r2SCAN+D4 gives a neutral Rb vacancy in RbCuCl3 in I4/mmm (40-atom cell) a cell spin magnetic moment of 1 μB.
PET-OMAD-S (machine-learned potential) gives the neutral point defect v(Pt) in monoclinic AuBi6Pt in C2/m (32-atom cell, from the pure elements) a formation energy of 0.95 eV.
TM gives the neutral point defect S(i) in triclinic Hg2S3Se3Zn4 in P1 (24-atom cell) a calculated largest eigenvalue gap in the neighborhood of the Fermi level of 0.704 eV and a calculated gap between the highest occupied and lowest unoccupied levels of 0.704 eV.
DFT-r2SCAN gives Ti2Cu3NiAl2 in Pn-3m (remark: doubtful) a mixing energy relative to TiCu2Al and TiNi2Al in the Fm-3m structure of -10.58 meV atom⁻¹.